Computed values

## diamond cubic Si, Zn–Cr defect pair (Zn_Si–Cr_i), charge +1, spin 3/2, about C3v symmetry, nucleus: Si with 4 Si at 2.36 to 2.40 Å and 1 Cr at 2.87 Å, 2.87 Å from the atom with the most spin, mean of 3 alike
DD-PBE0 on HSE06 geometries results
remark: may be spin-contaminated; the isotropic part lacks core polarization
²⁹Si isotropic hyperfine coupling constant: -1.31 MHz
axial component b of the ²⁹Si hyperfine tensor (A∥ = a + 2b): -1.50 MHz

## 4H-SiC, F–Ge defect pair (F_C–Ge_Si), 4H polytype, charge 0, spin 1/2, on the hexagonal site of Si and the quasi-cubic site of C, about C1 symmetry, nucleus: Si with 4 C at 1.89 to 1.90 Å, 2.66 Å from the atom with the most spin
r2SCAN on HSE06 geometries results
remark: the isotropic part lacks core polarization
²⁹Si isotropic hyperfine coupling constant: -15.1 MHz
axial component b of the ²⁹Si hyperfine tensor (A∥ = a + 2b): -1.92 MHz